Simulation summary

At the r²SCAN level, a neutral missing Zn atom in Cu1 Ni1 Pt2 Ti2 Zn2 (space group #115) (periodic cell with 32 atoms) (remark: doubtful) shows a density of states N(E) averaged over approximately E<sub>F</sub> ± 0.4 eV of 0.696 states/eV per atom. At the PBEsol+D3(BJ) level, P1 S2 (space group #164) shows a density of states N(E) averaged over approximately E<sub>F</sub> ± 0.4 eV of 0.317 states/eV per atom. At the mTASK level, Ga1 Ni8 Pt2 (space group #12) shows a density of states N(E) averaged over approximately E<sub>F</sub> ± 0.4 eV of 0.921 states/eV per atom, a spin polarization near the Fermi level of -66.83 % and a largest on-site spin moment of 0.801 μ_B. At the r²SCAN level, a neutral Pd antisite on the Sn site in Au1 Pd8 Sn2 (space group #71) (periodic cell with 33 atoms) shows a density of states N(E) averaged over approximately E<sub>F</sub> ± 0.4 eV of 0.581 states/eV per atom. According to GGA-PBEsol, Ba1 Pd1 Si2 Sn1 (space group #107) has a density of states N(E) averaged over approximately E<sub>F</sub> ± 0.4 eV of 0.340 states/eV per atom. At the optPBE-vdW level, Mg12RhIn3 (space group P4/mmm) shows a density of states N(E) averaged over approximately E<sub>F</sub> ± 0.4 eV of 0.441 states/eV per atom. At the HSE06+D3(BJ) level, Fe substituting for Nb in TaNbMo2S8 (space group Pmm2) (1 in 4) shows a density of states N(E) averaged over approximately E<sub>F</sub> ± 0.4 eV of 0.149 states/eV per atom. According to HISS, Mo replacing Sc in S1 Sc1 Zr1 (space group #129) (1 of 8 replaced) has a density of states N(E) averaged over approximately E<sub>F</sub> ± 0.4 eV of 0.464 states/eV per atom. At the BEEF-vdW level, Hf replacing Ti in Co3 Ru3 Ti1 W1 (space group #99) (1 of 4 replaced) shows a density of states N(E) averaged over approximately E<sub>F</sub> ± 0.4 eV of 1.204 states/eV per atom. According to rev-vdW-DF2, Ir substituting for Rh in RhSn2 (space group I4/mcm) (1 in 8) has a density of states N(E) averaged over approximately E<sub>F</sub> ± 0.4 eV of 0.384 states/eV per atom. At the r²SCAN level, Pb replacing In in Fe1 Hf6 In2 (space group #189) (1 of 6 replaced) shows a density of states N(E) averaged over approximately E<sub>F</sub> ± 0.4 eV of 0.926 states/eV per atom. According to GGA-PBEsol, O replacing N (site 3 of 3) in C1 Hf1 N2 Ti2 (space group #164) (1 of 16 replaced) has a density of states N(E) averaged over approximately E<sub>F</sub> ± 0.4 eV of 0.336 states/eV per atom. At the HSE level, Ag replacing Ru (site 11 of 11) in Rh3 Ru11 (space group #156) (9.09% Ag doping) shows a density of states N(E) averaged over approximately E<sub>F</sub> ± 0.4 eV of 0.687 states/eV per atom. According to GGA-PBEsol, Co5 Cu3 Ni6 Ru1 (space group #157) has a density of states N(E) averaged over approximately E<sub>F</sub> ± 0.4 eV of 1.145 states/eV per atom, a spin polarization near the Fermi level of -27.49 %, a largest on-site spin moment of 1.614 μ_B and a formation energy referenced to the P-3m1 phases of Co<sub>2</sub>Ni<sub>2</sub>Cu and Ru<sub>2</sub>Ni<sub>2</sub>Cu of 23.82 meV/atom. According to r²SCAN, Sc6P3As2Sb (space group P-1) has a density of states N(E) averaged over approximately E<sub>F</sub> ± 0.4 eV of 0.140 states/eV per atom. At the LDA level, Hg replacing Zn in Ga2 Ti5 Zn1 (space group #12) (1 of 4 replaced) shows a density of states N(E) averaged over approximately E<sub>F</sub> ± 0.4 eV of 1.006 states/eV per atom.